Computed values

With r2SCAN meta-GGA, we obtain for melt-quenched amorphous Ni59N18Nb17P6 (remark: a learned potential made the glass) a mass density of 8.065 g/cm3, a mean coordination number (MCN) of 10.4, a mean bond distance of 2.479 Å and a formation energy relative to the pure elements of -0.307 eV atom⁻¹.
Calculations on melt-quenched amorphous 27.4In2O3-49.7ZnO-22.9SnO2 (mol%) with r2SCAN+rVV10 (remark: a learned potential made the glass) yield a mass density of 6.415 g/cm3, a modulus of elasticity of 108 GPa, a mean cation coordination number of 5.14, a mean bond distance of 2.088 Å and a formation energy relative to the pure elements of -1.70 eV atom⁻¹.
With r2SCAN meta-GGA, we obtain for melt-quenched amorphous Al0.52Si0.3Y0.18O1.348N0.201 (remark: a learned potential made the glass) a total dielectric constant (electronic + ionic) of 9.77.
Calculations on melt-quenched amorphous 25.8Al2O3-32.7SiO2-23.9MgO-17.6SrO (mol%) with r2SCAN+rVV10 (remark: a learned potential made the glass) yield a mass density of 3.088 g/cm3, a modulus of elasticity of 90.0 GPa, a mean cation coordination number of 4.61, a mean bond distance of 1.963 Å and a formation energy relative to the pure elements of -3.15 eV atom⁻¹.
Calculations on melt-quenched amorphous 94HfO2-6SiO2 (mol%) with r2SCAN meta-GGA (remark: a learned potential made the glass) yield a total dielectric constant (electronic + ionic) of 16.9.
Calculations on melt-quenched amorphous 42.9B2O3-42.9SiO2-14.3ZrO2 (mol%) with r2SCAN+rVV10 (remark: a learned potential made the glass) yield a mass density of 2.254 g/cm3, a modulus of elasticity of 34.9 GPa, a mean cation coordination number of 3.57, a mean bond distance of 1.555 Å and a formation energy relative to the pure elements of -2.77 eV atom⁻¹.
With r2SCAN with HSE06's shift, we obtain for amorphous Si91Mg9 oxynitride with 77% N (remark: a learned potential made the glass) a calculated Tauc-plot optical bandgap of 4.87 eV and a refractive index at a wavelength of 633 nm of 1.924.
With r2SCAN meta-GGA, we obtain for melt-quenched amorphous La0.54Y0.36Sr0.1O1.055N0.264 (remark: a learned potential made the glass) a total dielectric constant (electronic + ionic) of 23.4.
Calculations on melt-quenched amorphous 92.5SiO2-7.5B2O3 (mol%) with r2SCAN+rVV10 (remark: a learned potential made the glass) yield a mass density of 2.174 g/cm3, a modulus of elasticity of 59.0 GPa, a mean cation coordination number of 3.86, a mean bond distance of 1.594 Å and a formation energy relative to the pure elements of -2.92 eV atom⁻¹.
Calculations on amorphous Ge16Sn10Se74 with r2SCAN with HSE06's shift (remark: a learned potential made the glass) yield a refractive index at a wavelength of 1550 nm of 2.535.
With r2SCAN+rVV10, we obtain for melt-quenched amorphous 57.5SiO2-32CaO-10.5P2O5 (mol%) (remark: a learned potential made the glass) a mass density of 2.636 g/cm3, a modulus of elasticity of 62.8 GPa, a mean cation coordination number of 4.70, a mean bond distance of 1.917 Å and a formation energy relative to the pure elements of -2.99 eV atom⁻¹.
With r2SCAN+rVV10, we obtain for amorphous Sn68In16Zn16 oxide (remark: a learned potential made the glass) a mass density of 6.506 g/cm3, a modulus of elasticity of 118 GPa, a mean cation coordination number of 5.68, a mean bond distance of 2.078 Å and a formation energy relative to the pure elements of -1.74 eV atom⁻¹.
With r2SCAN+rVV10, we obtain for melt-quenched amorphous 65HfO2-19SiO2-16SrO (mol%) (remark: a learned potential made the glass) a mass density of 7.242 g/cm3, a modulus of elasticity of 112 GPa, a mean cation coordination number of 6.08, a mean bond distance of 2.151 Å and a formation energy relative to the pure elements of -3.54 eV atom⁻¹.
With r2SCAN+rVV10, we obtain for amorphous Si59B23La18 oxynitride with 49% N (remark: a learned potential made the glass) a mass density of 3.462 g/cm3, a modulus of elasticity of 106 GPa, a mean cation coordination number of 4.25, a mean bond distance of 1.906 Å and a formation energy relative to the pure elements of -2.08 eV atom⁻¹.
With r2SCAN with HSE06's shift, we obtain for melt-quenched amorphous 37.9La2O3-62.1BaO (mol%) (remark: a learned potential made the glass) a calculated Tauc-plot optical bandgap of 4.28 eV and a refractive index at a wavelength of 633 nm of 1.997.
With r2SCAN meta-GGA, we obtain for melt-quenched amorphous Ge20Te45Se35 (remark: a learned potential made the glass) a total dielectric constant (electronic + ionic) of 17.7.
With r2SCAN with HSE06's shift, we obtain for amorphous Si37N23H22C18 at 2.728 g/cm³ (remark: a learned potential made the glass; this method failed a lab check: refractive index) a refractive index at a wavelength of 633 nm of 2.384.
Calculations on amorphous Mg60Si40 oxide with a learned potential yield a mass density of 2.731 g/cm3, an atomic number density ρ0 of 81.86 atoms/nm³ and a mean cation coordination number of 4.508.
Calculations on melt-quenched amorphous 73ZrO2-19HfO2-8SiO2 (mol%) with r2SCAN meta-GGA (remark: a learned potential made the glass) yield a total dielectric constant (electronic + ionic) of 22.0.
Calculations on melt-quenched amorphous Sb14Ge12Ga8Te66 with r2SCAN meta-GGA (remark: a learned potential made the glass) yield a total dielectric constant (electronic + ionic) of 30.0.
Calculations on melt-quenched amorphous 72.4La2O3-19HfO2-8.6ZrO2 (mol%) with r2SCAN meta-GGA (remark: a learned potential made the glass) yield a total dielectric constant (electronic + ionic) of 26.8.
Calculations on amorphous As24Ga11.5Se64.5 with a learned potential yield a mass density of 4.371 g/cm3, an atomic number density ρ0 of 34.21 atoms/nm³ and an average CN of 2.532.
Calculations on amorphous Zn51Ga49 oxide with r2SCAN+rVV10 (remark: a learned potential made the glass) yield a mass density of 5.315 g/cm3, a modulus of elasticity of 92.6 GPa, a mean cation coordination number of 4.31, a mean bond distance of 1.929 Å and a formation energy relative to the pure elements of -1.80 eV atom⁻¹.
With r2SCAN meta-GGA, we obtain for melt-quenched amorphous 57.3Ta2O5-38.7HfO2-4Al2O3 (mol%) (remark: a learned potential made the glass) a total dielectric constant (electronic + ionic) of 18.7.
With r2SCAN meta-GGA, we obtain for melt-quenched amorphous 29Al2O3-36.1SiO2-34.8SrO (mol%) (remark: a learned potential made the glass) a total dielectric constant (electronic + ionic) of 8.76.
With r2SCAN with HSE06's shift, we obtain for melt-quenched amorphous 68.1ZrO2-23.8HfO2-8.1La2O3 (mol%) (remark: a learned potential made the glass) a calculated Tauc-plot optical bandgap of 5.19 eV and a refractive index at a wavelength of 633 nm of 2.137.
Calculations on melt-quenched amorphous 11.1Ta2O5-88.9TeO2 (mol%) with r2SCAN+rVV10 (remark: a learned potential made the glass) yield a mass density of 5.959 g/cm3, a modulus of elasticity of 52.5 GPa, a mean cation coordination number of 4.35, a mean bond distance of 1.961 Å and a formation energy relative to the pure elements of -1.53 eV atom⁻¹.
With HSE06 hybrid DFT, we obtain for melt-quenched amorphous 37.9Al2O3-42.8MgO-19.3SiO2 (mol%) (remark: a learned potential made the glass) a calculated Eg (with band tails) of 5.00 eV.
Calculations on melt-quenched amorphous As23Te41Se36 with r2SCAN meta-GGA (remark: a learned potential made the glass) yield a total dielectric constant (electronic + ionic) of 22.0.
With r2SCAN with HSE06's shift, we obtain for amorphous Zr52Si33La15 oxide (remark: a learned potential made the glass) a calculated Tauc-plot optical bandgap of 5.45 eV and a refractive index at a wavelength of 633 nm of 1.964.
With r2SCAN with HSE06's shift, we obtain for melt-quenched amorphous 83ZnO-17Al2O3 (mol%) (remark: a learned potential made the glass) a refractive index at a wavelength of 633 nm of 1.886.
Calculations on melt-quenched amorphous As24Sb6Se70 with a learned potential yield a mass density of 4.392 g/cm3 and an atomic number density ρ0 of 32.83 atoms/nm³.